First-principles data

Compound	Symmetry	System	Method	Work function φ [eV]
B2 YIr	Pm-3m	(110) surface	r²SCAN	3.74
ZrCu2Cd	Fm-3m	(111) surface	r²SCAN	4.38
(11$\bar{2}$0) Al$_{2}$MgPd$_{2}$ surface	P$\bar{3}$m1, no. 164	-	r²SCAN	4.23
(21$\bar{3}$0) MgScTl surface	P6$_{3}$/mmc, no. 194	-	r²SCAN	4.01